First-principles data

* Hf substituting for one Mo atom in the outermost plane of stepped Mo(321): rev-vdW-DF2 (remark: this method missed its lab check on pure metals) substitution energy (Hf taken from solid Hf, Mo returned to solid Mo) -0.99 eV, segregation energy (from the like site 4.0 Å deep, negative if this site is favored) -0.54 eV
* gaseous SiH2(CO): PBE0-D3(BJ) dipole moment 0.47 D, HOMO energy -6.84 eV, calculated HOMO-LUMO gap 5.01 eV, zero-point energy 58.1 kJ/mol, standard entropy at 298 K 271 J/(mol K), harmonic wavenumber of the strongest infrared band 2153 cm-1
* SiH3(NEt2) adsorbed on hydroxylated monoclinic ZrO2(-111), with 4.5 bridging OH per nm², molecular adsorption, coverage 0.75 nm⁻²: r2SCAN+rVV10 (remark: a bond of the surface opens) shortest bond from adsorbate N to surface Zr 2.53 Å, shortest bond from adsorbate H to surface Zr 2.01 Å, shortest bond from adsorbate Si to surface O 1.79 Å, largest change in Si-H bond length on adsorption 0.215 Å, largest change in Si-N bond length on adsorption 0.153 Å, largest change in C-N bond length on adsorption 0.024 Å
* gas-phase reaction WO2F2 → WO2F + F: r2SCAN-D4//PBE0-D3(BJ) reaction enthalpy at 298 K 593.1 kJ/mol
* amorphous In-Ga-Zn oxide (In:Ga:Zn = 4:2:3), O atom (bonded to 1 In, 1 Ga and 1 Zn; 2.35 Å from the defect) at interstitial H (charge -1; as a hydroxyl; nearest metals Zn at 2.5 Å, In at 2.7 Å, In at 2.7 Å, In at 2.9 Å and Ga at 3.1 Å): r²SCAN (remark: not checked against measurements; a learned potential made the glass; it may ionize in a larger cell; metals trap two of the electrons, and in HSE06 such forms are almost never as stable as charge +1; without the cell's charged background, about 0.2 eV higher per unit of positive charge; with the core hole its sign may differ) initial-state O 1s binding-energy shift (relative to its element's mean in the defect-free film) 0.05 eV, initial-state O 1s binding-energy shift (relative to the same atom without the defect) 0.26 eV
* low-cristobalite SiO₂ (101) facet terminated by single silanols at 4.9/nm², surface O atom (bonded to Si, and to Hf of the adsorbate; 0.3 Å below the adsorbate-free surface's top heavy atom) beside the adsorbed product of the step O-Hf(NEtMe)3* + H → O-Hf(NEtMe)2* + HNEtMe (earlier: Hf(NEtMe)4 binds at O-H and loses NEtMe as HNEtMe), surface concentration Γ = 0.61 nm⁻²: HSE06 ΔSCF on r2SCAN+rVV10 geometries (remark: its lab check passed, but had no case like this; the product may have lower forms) core-level O 1s binding energy (from the vacuum level of the adsorbate-free surface, calibrated to one measured line) 536.24 eV, core-level O 1s binding-energy shift (relative to the substrate's own line) -1.71 eV
* single Ir adatom on the Ru(0001) surface, adsorbed without reacting with the surface: RPBE (remark: the same calculation in r2SCAN+rVV10 missed its lab check) binding energy against the free atom (positive if bound) 5.43 eV
* gas-phase reaction Ni(CO)3(PMe3) → Ni(CO)3 + PMe3: a collision-limit estimate on ωB97M(2)//PBE0-D3(BJ) (remark: not checked against measurements) log10 of an upper bound on the high-pressure rate constant in s⁻¹ (200 °C) -1.7, log10 of an upper bound on the high-pressure rate constant in s⁻¹ (300 °C) 1.9, log10 of an upper bound on the high-pressure rate constant in s⁻¹ (400 °C) 4.4